DFT results

Compound & Case & Theory & Remark & Result \\
\hline
V-doped polar orthorhombic (Pca2_1) HfO$_{2}$ with V on 12.5% of the cation sites and compensating vacancies on 3.12% of the cation sites & cell relaxed to zero stress, single Hf$_{27}$V$_{4}$O$_{64}$ SQS, lowest-energy polarization inversion path found with no imposed uniformity, 32 f.u. & r²SCAN & not checked against measurements & energy barrier to polarisation reversal, ΔE$_{b}$ 27.8 meV per formula unit \\
free pair of neutral helium and nickel atoms & lowest electronic state found, relative to the separated-atom limit & scalar-relativistic ωB97M-V & not checked against measurements & interatomic potential energy U(r) at r = 0.05 Å 11066.9 eV; interatomic potential energy U(r) at r = 0.07 Å 6964.2 eV; interatomic potential energy U(r) at r = 0.1 Å 4096.9 eV; interatomic potential energy U(r) at r = 0.125 Å 2874.9 eV; interatomic potential energy U(r) at r = 0.15 Å 2114.9 eV; interatomic potential energy U(r) at r = 0.2 Å 1235.2 eV \\